DFT results

Calculations on orthorhombic MgLi₂Br₄ (Cmmm) (+2.25% shear strain between [100] and [001]) with LAK yield a strain energy E_s of 0.374 meV atom⁻¹ and a shear stress of 0.221 GPa. With PET-MAD-S 1.6 (machine-learned potential), we obtain for tetragonal Li₅BrI₄ (I4/mmm) a polycrystalline shear modulus in the Voigt-Reuss-Hill approximation of 13.95 GPa, a Young's modulus E in the Hill approximation of 34.32 GPa, an elastic stiffness constant C11 of 40.89 GPa, an elastic stiffness constant C12 of 10.26 GPa, an elastic stiffness constant C13 of 13.60 GPa and an elastic stiffness constant C33 of 34.33 GPa. Calculations on tetragonal NiPd₄ (I4/mmm) with DFT-PBEsol yield a lowest Γ-point phonon frequency excluding acoustic modes (imaginary reported as negative) of 93.63 cm-1. Calculations on rhombohedral Mg₂SSe (R3̄m) (at 2.5 GPa) with DFT-HSE06 yield a computed VBM–CBM gap of 2.94 eV.